We ran r2SCAN shifted to the HSE06 gap on RbPaNpO6 (space group Imma) and found that its photon energy at which the direct absorption coefficient reaches 1 μm⁻¹ is 4.39 eV, its computed offset of the absorption onset above the band gap is 0.62 eV, its photon energy at which the direct absorption coefficient reaches 10 μm⁻¹ is 4.52 eV, its direct absorption coefficient at 589 nm is 0.00 per μm and its ideal solar cell efficiency for a 0.5 μm thick absorber with direct absorption only is 0.0 %.
We ran r2SCAN shifted to the HSE06 gap on LaYCu2O4 (lanthanum yttrium copper oxide) (space group P-3m1) and found that its photon energy at which the direct absorption coefficient reaches 1 μm⁻¹ is 3.96 eV, its computed offset of the absorption onset above the band gap is 0.09 eV, its photon energy at which the direct absorption coefficient reaches 10 μm⁻¹ is 4.07 eV, its direct absorption coefficient at 589 nm is 0.00 per μm and its ideal solar cell efficiency for a 0.5 μm thick absorber with direct absorption only is 0.0 %.
When Fr3Cl2F (space group P-3m1) is calculated with r2SCAN+rVV10 shifted to the HSE06 gap, the photon energy at which the direct absorption coefficient reaches 1 μm⁻¹ is 5.82 eV, the computed offset of the absorption onset above the band gap is 0.15 eV, the photon energy at which the direct absorption coefficient reaches 10 μm⁻¹ is 6.66 eV, the direct absorption coefficient at 589 nm is 0.00 per μm and the ideal solar cell efficiency for a 0.5 μm thick absorber with direct absorption only is 0.0 %.
We ran r2SCAN+rVV10 shifted to the HSE06 gap on RbLi2AgBr4 (rubidium lithium silver bromide) (space group I-42m) and found that its photon energy at which the direct absorption coefficient reaches 1 μm⁻¹ is 4.48 eV, its computed offset of the absorption onset above the band gap is 0.06 eV, its photon energy at which the direct absorption coefficient reaches 10 μm⁻¹ is 5.54 eV, its direct absorption coefficient at 589 nm is 0.00 per μm and its ideal solar cell efficiency for a 0.5 μm thick absorber with direct absorption only is 0.0 %.
When Na2BaV2O7 (sodium barium vanadium oxide) (space group R32) is calculated with r2SCAN shifted to the HSE06 gap, the photon energy at which the direct absorption coefficient reaches 1 μm⁻¹ is 5.23 eV, the computed offset of the absorption onset above the band gap is 0.03 eV, the photon energy at which the direct absorption coefficient reaches 10 μm⁻¹ is 5.24 eV, the direct absorption coefficient at 589 nm is 0.00 per μm and the ideal solar cell efficiency for a 0.5 μm thick absorber with direct absorption only is 0.0 %.
We ran r2SCAN+U shifted to the HSE06 gap on CeYAl2O6 (cerium yttrium aluminum oxide) (space group Imm2) and found that its photon energy at which the direct absorption coefficient reaches 1 μm⁻¹ is 4.35 eV, its computed offset of the absorption onset above the band gap is 0.85 eV, its photon energy at which the direct absorption coefficient reaches 10 μm⁻¹ is 7.10 eV, its direct absorption coefficient at 589 nm is 0.00 per μm and its ideal solar cell efficiency for a 0.5 μm thick absorber with direct absorption only is 0.4 %.
When AgPr2LiO2Se2 (space group P-4m2) is calculated with r2SCAN shifted to the HSE06 gap (remark: 4f levels left out), the photon energy at which the direct absorption coefficient reaches 1 μm⁻¹ is 2.89 eV, the computed offset of the absorption onset above the band gap is 0.04 eV, the photon energy at which the direct absorption coefficient reaches 10 μm⁻¹ is 3.69 eV, the direct absorption coefficient at 589 nm is 0.00 per μm and the ideal solar cell efficiency for a 0.5 μm thick absorber with direct absorption only is 5.7 %.
When UO3 (uranium oxide) (space group P2_12_12_1) is calculated with r2SCAN shifted to the HSE06 gap + SOC, the photon energy at which the direct absorption coefficient reaches 1 μm⁻¹ is 3.39 eV, the computed offset of the absorption onset above the band gap is 0.09 eV, the photon energy at which the direct absorption coefficient reaches 10 μm⁻¹ is 3.72 eV, the direct absorption coefficient at 589 nm is 0.00 per μm and the ideal solar cell efficiency for a 0.5 μm thick absorber with direct absorption only is 1.8 %.
When Be2PH (space group Pm) is calculated with r2SCAN shifted to the HSE06 gap, the photon energy at which the direct absorption coefficient reaches 1 μm⁻¹ is 3.76 eV, the computed offset of the absorption onset above the band gap is 0.70 eV, the photon energy at which the direct absorption coefficient reaches 10 μm⁻¹ is 4.32 eV, the direct absorption coefficient at 589 nm is 0.00 per μm and the ideal solar cell efficiency for a 0.5 μm thick absorber with direct absorption only is 1.0 %.
We ran r2SCAN shifted to the HSE06 gap on K2SrF4 (potassium strontium fluoride) (space group Pbam) and found that its photon energy at which the direct absorption coefficient reaches 1 μm⁻¹ is 8.18 eV, its computed offset of the absorption onset above the band gap is 0.09 eV, its photon energy at which the direct absorption coefficient reaches 10 μm⁻¹ is 9.10 eV, its direct absorption coefficient at 589 nm is 0.00 per μm and its ideal solar cell efficiency for a 0.5 μm thick absorber with direct absorption only is 0.0 %.
We ran r2SCAN shifted to the HSE06 gap on AgTa2F11 (silver tantalum fluoride) (space group Ibam) and found that its photon energy at which the direct absorption coefficient reaches 1 μm⁻¹ is 4.77 eV, its computed offset of the absorption onset above the band gap is 0.05 eV, its photon energy at which the direct absorption coefficient reaches 10 μm⁻¹ is 5.42 eV, its direct absorption coefficient at 589 nm is 0.00 per μm and its ideal solar cell efficiency for a 0.5 μm thick absorber with direct absorption only is 0.0 %.
When TlPaCl6 (thallium protactinium chloride) (space group C2/m) is calculated with r2SCAN+rVV10 shifted to the HSE06 gap, the photon energy at which the direct absorption coefficient reaches 1 μm⁻¹ is 4.20 eV, the computed offset of the absorption onset above the band gap is 0.27 eV, the photon energy at which the direct absorption coefficient reaches 10 μm⁻¹ is 4.66 eV, the direct absorption coefficient at 589 nm is 0.00 per μm and the ideal solar cell efficiency for a 0.5 μm thick absorber with direct absorption only is 0.0 %.
When BiMg2VO6 (bismuth magnesium vanadium oxide) (space group Cmcm) is calculated with r2SCAN shifted to the HSE06 gap, the photon energy at which the direct absorption coefficient reaches 1 μm⁻¹ is 4.70 eV, the computed offset of the absorption onset above the band gap is 0.01 eV, the photon energy at which the direct absorption coefficient reaches 10 μm⁻¹ is 5.11 eV, the direct absorption coefficient at 589 nm is 0.00 per μm and the ideal solar cell efficiency for a 0.5 μm thick absorber with direct absorption only is 0.0 %.
When FeNiSi2O6 (space group C2/c) is calculated with r2SCAN+U shifted to the HSE06 gap, the photon energy at which the direct absorption coefficient reaches 1 μm⁻¹ is 4.09 eV, the computed offset of the absorption onset above the band gap is 0.23 eV, the photon energy at which the direct absorption coefficient reaches 10 μm⁻¹ is 6.08 eV, the direct absorption coefficient at 589 nm is 0.00 per μm and the ideal solar cell efficiency for a 0.5 μm thick absorber with direct absorption only is 0.0 %.
We ran r2SCAN shifted to the HSE06 gap on PbN3Cl (space group P2_1/m) and found that its photon energy at which the direct absorption coefficient reaches 1 μm⁻¹ is 3.84 eV, its computed offset of the absorption onset above the band gap is 0.02 eV, its photon energy at which the direct absorption coefficient reaches 10 μm⁻¹ is 3.87 eV, its direct absorption coefficient at 589 nm is 0.00 per μm and its ideal solar cell efficiency for a 0.5 μm thick absorber with direct absorption only is 0.2 %.
When RbTlCaCl4 (rubidium thallium calcium chloride) (space group I4mm) is calculated with r2SCAN+rVV10 shifted to the HSE06 gap, the photon energy at which the direct absorption coefficient reaches 1 μm⁻¹ is 5.49 eV, the computed offset of the absorption onset above the band gap is 0.01 eV, the photon energy at which the direct absorption coefficient reaches 10 μm⁻¹ is 5.73 eV, the direct absorption coefficient at 589 nm is 0.00 per μm and the ideal solar cell efficiency for a 0.5 μm thick absorber with direct absorption only is 0.0 %.